crystal; space group; case; theory; result
Ga3AlB2N6; Cm; -; DFT-LDA; mean atomic volume 12.5 Å^3/atom
KLaZr2O6; I-42m; +1.2% biaxial strain in the (001) plane; DFT (PBEsol); electron effective mass 1.57 m_e